Simulation summary

Within rev-vdW-DF2, the reaction CH3CH* → CH3* + CH* on Al/Ir-terminated IrAl(110) (remark: this method missed its lab check) is found to have an activation energy (E_a) relative to the adsorbed reactant state of 1.31 eV.